Simulation summary

We ran B3LYP-D4/C-PCM with no outer waters on Bi(C2H6O7P2)(H2O)6⁺ (aq) (dodecahedral, singlet, ligand bound by 2 phosphoryl O, protonated at alcohol O and phosphoryl O ×2; ligand, in any protonation state: 1-hydroxyethane-1,1-diphosphonate) and found that its r(O–H) for the most positive H is 0.974 Å, its ZPE is 663.3 kJ/mol and its Bi coordination number is 8.

We ran B3LYP-D4/C-PCM with no outer waters on [Fe(CN)4(H2O)2]- (solvent: water) (octahedral, doublet, ligand bound by 4 C; ligand, in any protonation state: cyanide) and found that its r(O–H) for the most positive H is 0.972 Å, its ZPE is 220.8 kJ/mol and its Fe coordination number is 6.

When aqueous [SbOF(OH)4]²⁻ (octahedral, singlet) is calculated with B3LYP-D4/C-PCM with no outer waters, the r(O–H) for the most positive H is 0.970 Å, the ZPE is 147.1 kJ/mol and the Sb coordination number is 6.

When [Ir(NH3)3(H2O)3]⁴⁺ in aqueous solution (octahedral, doublet) is calculated with B3LYP-D4/C-PCM with no outer waters, the r(O–H) for the most positive H is 0.979 Å, the ZPE is 525.3 kJ/mol and the Ir coordination number is 6.

When Ti(OH)2(H2O)4⁺ (aq) (octahedral, doublet) is calculated with B3LYP-D4/C-PCM with no outer waters, the r(O–H) for the most positive H is 0.971 Å, the ZPE is 317.5 kJ/mol and the Ti coordination number is 6.

When the [In(C3H11N2)(OH)(H2O)4]³⁺ complex in water (octahedral, singlet, ligand bound by 1 amine N, protonated at amine N; ligand, in any protonation state: 1,3-diaminopropane) is calculated with B3LYP-D4/C-PCM with no outer waters, the r(O–H) for the most positive H is 0.973 Å, the ZPE is 706.6 kJ/mol and the In coordination number is 6.

When aqueous [Ce(OH)3(H2O)3] (distorted octahedral, doublet) is calculated with B3LYP-D4/C-PCM with no outer waters, the r(O–H) for the most positive H is 0.970 Å, the ZPE is 263.5 kJ/mol and the Ce coordination number is 6.

We ran B3LYP-D4/C-PCM with no outer waters on La(HO2)(OH)(H2O)6⁺ (aq) (distorted capped square antiprismatic, singlet, ligand bound by 1 O and 1 OH, protonated at coordinated O; ligand, in any protonation state: peroxide) and found that its r(O–H) for the most positive H is 0.970 Å, its ZPE is 441.3 kJ/mol and its La coordination number is 9.

When [NbF5(H2O)2] (solvent: water) (pentagonal bipyramidal, singlet) is calculated with B3LYP-D4/C-PCM with no outer waters, the r(O–H) for the most positive H is 0.973 Å, the ZPE is 158.7 kJ/mol and the Nb coordination number is 7.

When Al(C2O4)(H2O)4⁺ (aq) (octahedral, singlet, ligand bound by 2 carboxyl O; ligand, in any protonation state: oxalate) is calculated with B3LYP-D4/C-PCM with no outer waters, the r(O–H) for the most positive H is 0.973 Å, the ZPE is 339.6 kJ/mol and the Al coordination number is 6.

When aqueous [In(C10H12N2O8)(OH)]²⁻ (distorted capped trigonal prismatic, singlet, ligand bound by 2 amine N and 4 carboxyl O; ligand, in any protonation state: ethylenediaminetetraacetate) is calculated with B3LYP-D4/C-PCM with no outer waters, the r(O–H) for the most positive H is 0.968 Å, the ZPE is 657.4 kJ/mol and the In coordination number is 7.

When aqueous [SiO(H2SiO4)(H3SiO4)(OH)]²⁻ (tetrahedral, singlet, ligand bound by 2 O, protonated at O ×5; ligand, in any protonation state: silicate) is calculated with B3LYP-D4/C-PCM with no outer waters, the r(O–H) for the most positive H is 0.969 Å, the ZPE is 270.7 kJ/mol and the Si coordination number is 4.

We ran B3LYP-D4/C-PCM with no outer waters on Zn(CHO2)(H2O)5⁺ (aq) (octahedral, singlet, ligand bound by 1 carboxyl O; ligand, in any protonation state: formate) and found that its r(O–H) for the most positive H is 0.971 Å, its ZPE is 381.3 kJ/mol and its Zn coordination number is 6.

When aqueous [Cd(C3H4N2)(H2O)5]²⁺ (octahedral, singlet, ligand bound by 1 ring N, protonated at ring N; ligand, in any protonation state: pyrazole) is calculated with B3LYP-D4/C-PCM with no outer waters, the r(O–H) for the most positive H is 0.971 Å, the ZPE is 505.3 kJ/mol and the Cd coordination number is 6.

When [Ru(C3H4N2)(OH)(H2O)4]2+ in water (octahedral, doublet, ligand bound by 1 ring N, protonated at ring N; ligand, in any protonation state: imidazole) is calculated with B3LYP-D4/C-PCM with no outer waters, the r(O–H) for the most positive H is 0.974 Å, the ZPE is 499.7 kJ/mol and the Ru coordination number is 6.

When aqueous [Ni(C2H7O7P2)(H2O)5]⁺ (octahedral, triplet, ligand bound by 1 phosphoryl O, protonated at alcohol O and phosphoryl O ×3; ligand, in any protonation state: 1-hydroxyethane-1,1-diphosphonate) is calculated with B3LYP-D4/C-PCM with no outer waters, the r(O–H) for the most positive H is 0.974 Å, the ZPE is 643.1 kJ/mol and the Ni coordination number is 6.

When VO(OH)(H2O)4⁺ (aq) (distorted octahedral, doublet) is calculated with B3LYP-D4/C-PCM with no outer waters, the r(O–H) for the most positive H is 0.972 Å, the ZPE is 304.3 kJ/mol and the V coordination number is 6.

When aqueous [WO3(OH)]⁻ (tetrahedral, singlet) is calculated with B3LYP-D4/C-PCM with no outer waters, the r(O–H) for the most positive H is 0.972 Å, the ZPE is 54.7 kJ/mol and the W coordination number is 4.

We ran B3LYP-D4/C-PCM with no outer waters on [MoO2(C2H2O4)(C2O4)(OH)]- (solvent: water) (distorted octahedral, singlet, ligand bound by 3 carboxyl O, protonated at carboxyl O ×2; ligand, in any protonation state: oxalate) and found that its r(O–H) for the most positive H is 0.978 Å, its ZPE is 251.6 kJ/mol and its Mo coordination number is 6.

When aqueous [Mn(C3H4N2)(H2O)5]²⁺ (octahedral, sextet, ligand bound by 1 ring N, protonated at ring N; ligand, in any protonation state: pyrazole) is calculated with B3LYP-D4/C-PCM with no outer waters, the r(O–H) for the most positive H is 0.971 Å, the ZPE is 504.6 kJ/mol and the Mn coordination number is 6.

We ran B3LYP-D4/C-PCM with no outer waters on [InCl4(H2O)2]- (solvent: water) (distorted octahedral, singlet) and found that its r(O–H) for the most positive H is 0.972 Å, its ZPE is 136.8 kJ/mol and its In coordination number is 6.

When Co(NH3)(OH)(H2O)4⁺ (aq) (octahedral, quartet) is calculated with B3LYP-D4/C-PCM with no outer waters (remark: a structure keeps a stray imaginary mode), the r(O–H) for the most positive H is 0.971 Å, the ZPE is 384.9 kJ/mol and the Co coordination number is 6.

We ran B3LYP-D4/C-PCM with no outer waters on aqueous [SnF(OH)2]⁻ (trigonal pyramidal, singlet) and found that its r(O–H) for the most positive H is 0.970 Å, its ZPE is 66.6 kJ/mol and its Sn coordination number is 3.

When [SnCl(OH)3(H2O)2] (solvent: water) (distorted octahedral, singlet) is calculated with B3LYP-D4/C-PCM with no outer waters, the r(O–H) for the most positive H is 0.973 Å, the ZPE is 232.4 kJ/mol and the Sn coordination number is 6.